First-principles data

rhombohedral barium titanate (R3m, no. 160), substitutional Er impurity at the Ti site (ErTi), growth conditions Δμ_Er = 0 eV and Δμ_Ti = 0 eV, measured from the elemental solids or gases / r2SCAN with HSE06 band edges (remark: the guest's 4f shell is frozen; not checked against measurements) / E_f(q = +1, EF = E_VBM) 1.86 eV / E_f(q = -1, EF = E_VBM) 2.84 eV / formation energy ΔEf with the Fermi level at the center of the bandgap 0.86 eV
ordered Ga₀.₅Al₀.₅Sb (P4̄m2, no. 115), substitutional Nb impurity at the Ga site (NbGa), alloy with ordered site occupancies, growth conditions best suited to forming the defect, μ_Nb − μ_Nb(elemental) = -0.81 eV, μ_Ga − μ_Ga(elemental) = -0.3 eV / r2SCAN+rVV10 with HSE06 band edges (remark: the defect may not keep this charge in a larger cell; not checked against measurements) / E_f(q = +2, EF = E_VBM) 2.77 eV
ordered Mg₀.₅Zn₀.₅O (Pmc2₁, no. 26), substitutional W impurity at the Mg site (WMg), alloy with ordered site occupancies, growth conditions best suited to forming the defect, μ_W − μ_W(elemental) = -0.14 eV, μ_Mg − μ_Mg(elemental) = -2.66 eV / r2SCAN with HSE06 band edges (remark: the host itself is unstable; the chemical potentials are unsure; an unsure finite-size correction; not checked against measurements) / E_f(q = +4, EF = E_VBM) -6.25 eV / E_f(q = +3, EF = E_VBM) -4.97 eV
ordered GeSe₀.₇₅S₀.₂₅ (P1̄, no. 2), substitutional Sn impurity at the Se site (SnSe), ordered alloy, Wyckoff site 2i with 3 Ge neighbors at an average distance of 2.57 Å, chemical potentials of the pure elements / HSE06 (remark: a lower state may be missing; not checked against measurements) / E_f(q = -1, EF = E_VBM) 3.05 eV / E_f(q = -2, EF = E_VBM) 3.99 eV
BiSbTe₃ (P2/m, no. 10), substitutional P impurity at the Te site (PTe), ordered alloy, site 2n, 1 × Sb + 2 × Bi at ⟨d⟩ = 3.04 Å, defect-favouring growth conditions, Δμ(P) = 0 eV and Δμ(Te) = -0.22 eV vs. the elements / r2SCAN+rVV10 with HSE06 band edges (remark: an unsure finite-size correction; not checked against measurements) / E_f(q = +1, EF = E_VBM) 1.51 eV / E_f(q = -1, EF = E_VBM) 0.98 eV / formation energy ΔEf with the Fermi level at the center of the bandgap 0.67 eV